Calculated properties

When trigonal copper indium phosphorus selenide in P-31c, No. 163 is calculated with PBE+D3 (remark: doubtful: it includes the strain energy of another functional's geometry), the formation energy per atom is -0.22 eV per atom. When tetragonal LaNi2P2 in I4/mmm, No. 139 is calculated with GGA-PBEsol (remark: doubtful: it includes the strain energy of another functional's geometry), the formation energy per atom is -1.07 eV per atom. We ran DFT-LDA on Mg2Zn2Si4P5N3 in P1 (remark: doubtful: it includes the strain energy of another functional's geometry) and found that its formation energy per atom is -0.60 eV per atom. We ran r²SCAN+D3(BJ) on Th2SiGeO8 in I-4m2 and found that its formation energy per atom is -3.35 eV per atom. When Bi2Sb4Te9 in C2/m is calculated with PBE+D3(BJ), the formation energy per atom is -0.16 eV per atom. When rhombohedral In6P5As in R3, No. 146 is calculated with r²SCAN (remark: doubtful: it includes the strain energy of another functional's geometry), the formation energy per atom is -0.36 eV per atom. We ran PET-OMat-S (machine-learned potential) on tetragonal FeCo8Se4S4 in I4/mmm, No. 139 and found that its formation energy per atom is -0.32 eV per atom. We ran r²SCAN on dicesium tin hexaiodide double perovskite (remark: doubtful: it includes the strain energy of another functional's geometry) and found that its formation energy per atom is -1.23 eV per atom. We ran MACE-MPA-0 (machine-learned potential) on hexagonal NbCo3 in P63/mmc, No. 194 and found that its formation energy per atom is -0.15 eV per atom. When NbCo3 (phase not stated) is measured, the formation enthalpy is -14.1 kcal/mol (298 K). We ran PET-OMat-S (machine-learned potential) on orthorhombic IrPtSi2 in Pmn21, No. 31 and found that its formation energy per atom is -0.73 eV per atom. When a nanosheet of InGa7Se5S3 is calculated with MACE-MPA-0 (machine-learned potential), the formation energy per atom is -0.60 eV per atom. When CrTaO4 in I41md is calculated with r²SCAN, the formation energy per atom is -2.83 eV per atom. When In2BrI in C2/m is calculated with GGA-PBE (remark: doubtful: it includes the strain energy of another functional's geometry), the formation energy per atom is -0.64 eV per atom. We ran WC on monoclinic MgCdZn2SeTe3 in Pm, No. 6 and found that its formation energy per atom is -0.49 eV per atom. When orthorhombic TiTa2Si6 in C222, No. 21 is calculated with GGA-PBE (remark: doubtful: it includes the strain energy of another functional's geometry), the formation energy per atom is -0.51 eV per atom. We ran PBE+D3(BJ) on monoclinic Ga5AlN4P2 in Cm, No. 8 (remark: doubtful: it includes the strain energy of another functional's geometry) and found that its formation energy per atom is -0.51 eV per atom. When a sheet of HfZrSn2Se8 is calculated with MS2 (remark: doubtful: it includes the strain energy of another functional's geometry), the formation energy per atom is -0.84 eV per atom. When trigonal LaLuY2O6 in P3m1, No. 156 is calculated with WC (remark: doubtful: it includes the strain energy of another functional's geometry), the formation energy per atom is -3.64 eV per atom. We ran GGA-PBE on monoclinic WMoSe3Te in P2/m, No. 10 (remark: doubtful: it includes the strain energy of another functional's geometry) and found that its formation energy per atom is -0.48 eV per atom. We ran SevenNet-0 (machine-learned potential) on monoclinic InGa2Sb3 in Cm, No. 8 and found that its formation energy per atom is -0.13 eV per atom. We ran rev-vdW-DF2 on a sheet of AgAlCl4 in C2/m (1 layer) (remark: doubtful: it includes the strain energy of another functional's geometry) and found that its formation energy per atom is -1.22 eV per atom. When rhombohedral Ga5P2As2Sb in R3m, No. 160 is calculated with MACE-MPA-0 (machine-learned potential), the formation energy per atom is -0.31 eV per atom. We ran DFT-LDA on trigonal hafnium(IV) oxide in P-3m1, No. 164 and found that its formation energy per atom is -3.58 eV per atom. In the lab, HfO2 (monoclinic, P21/c) shows a formation enthalpy of -1144.7 kJ/mol (298 K). We ran PBE+D3(BJ) on 1T-Nb2CS2 and found that its formation energy per atom is -1.01 eV per atom. We ran r²SCAN on hexagonal Sc6GaTe2 in P-62m, No. 189 and found that its formation energy per atom is -0.82 eV per atom. We ran MACE-MPA-0 (machine-learned potential) on monoclinic TiSiN2O in Cm, No. 8 and found that its formation energy per atom is -1.77 eV per atom. We ran SevenNet-l3i5 (machine-learned potential) on Heusler ZrCu2Al and found that its formation energy per atom is -0.37 eV per atom. When monoclinic PbGe5 in C2/m, No. 12 is calculated with r²SCAN+D3(BJ) (remark: doubtful: it includes the strain energy of another functional's geometry), the formation energy per atom is 0.17 eV per atom. We ran GGA-PBE on orthorhombic ordered HgSe0.4Te0.6 in Imm2, No. 44 and found that its formation energy per atom is -0.17 eV per atom. When tetragonal tritin tetraoxide in P42/mbc, No. 135 is calculated with MACE-MPA-0 (machine-learned potential), the formation energy per atom is -1.60 eV per atom. We ran GGA-PBEsol on Cd3S2Se in Imm2 and found that its formation energy per atom is -0.61 eV per atom. We ran DFT-LDA on trigonal ordered Sn0.5Ge0.5 in P3m1, No. 156 (remark: doubtful: it includes the strain energy of another functional's geometry) and found that its formation energy per atom is 0.08 eV per atom.